Simulation summary

PBEsol predicts that ordered In<sub>0.625</sub>Al<sub>0.375</sub>N (P1) has a cell volume per atom of 13.4 Å^3/atom.

PBE gives Pr<sub>2</sub>LaMn<sub>5</sub>Ge (Imma) a cell volume per atom of 21.4 Å^3/atom.

SevenNet-0 (machine-learned potential) predicts that B33 CuZr has a cell volume per atom of 17.6 Å^3/atom.

SevenNet-0+D3(BJ) (machine-learned potential) predicts that NaLi3H4 (Pmmm) (-0.75% biaxial strain in the (100) plane) has a cell volume per atom of 8.5 Å^3/atom.

RPBE predicts that MgZnBr4 (Cmmm) has a cell volume per atom of 29.9 Å^3/atom.

vdW-DF-C09 gives NbWN2Cl2 (Cm) (-2.4% biaxial strain in the (100) plane) a cell volume per atom of 14.1 Å^3/atom.

PET-OMat-S (machine-learned potential) predicts that CoNiSn<sub>4</sub> (R-3m) has a cell volume per atom of 20.1 Å^3/atom.

GFN1-xTB (tight binding) gives InGaAlP<sub>3</sub> (P3m1) a cell volume per atom of 23.2 Å^3/atom.